* Ba3Ga4Si2 (C2/m), Al substituting for Si, 1 in 6: r2SCAN meta-GGA mean density of states in a window of roughly ±0.4 eV centred on EF 0.433 states/eV per atom
* YRh4Ga6 (P-6m2): rev-vdW-DF2 mean density of states in a window of roughly ±0.4 eV centred on EF 0.407 states/eV per atom
* LiScAuAl (F-43m), (110) facet, 9.0 Å thick film: DFT-LDA calculated band gap Eg 0.0 eV
* BaPbCl4 (P4/mmm), (101) surface, 16.3 Å film: optB88-vdW calculated min. direct gap 3.366 eV
* Hf2CN (R3m), Si substituting for C, 1 in 7: r2SCAN meta-GGA mean density of states in a window of roughly ±0.4 eV centred on EF 0.294 states/eV per atom
* CoSe2, slab cut parallel to the (001) plane, ca. 10 Å thick, outermost selenium exchanged for sulfur: HSE06 hybrid DFT magnetic moment 0.1 μ_B/atom
* Sc6PdSi2 (P31m), neutral Si vacancy, 27-atom cell, from the pure elements: HSE06 hybrid DFT (remark: doubtful: it includes the strain energy of another functional's geometry) formation enthalpy 2.4 eV
* ordered Ge0.75Si0.25 (P2_1/m), As_Ge defect (site 4 of 6), sublattice concentration 1/24: MACE-MPA-0 (machine-learned potential) ΔE_sub 0.0 eV
* UBi2O6 (P-3m1): CHGNet 0.3.0 (machine-learned potential) volume 14 A^3/atom
* Cs2SnCl3Br (I4mm): mBEEF hole effective mass mh* harmonically averaged over directions 0.252 m_e
* InAl4P4Sb (R3m), neutral P vacancy (site 1 of 4), 40-atom cell, from the pure elements: r2SCAN meta-GGA formation enthalpy 2.8 eV
* Zr4C2NO (Cmmm): SevenNet-0 (machine-learned potential) vt (polycrystal) 3.897 km s⁻¹, Debye temperature from elastic constants 554.4 K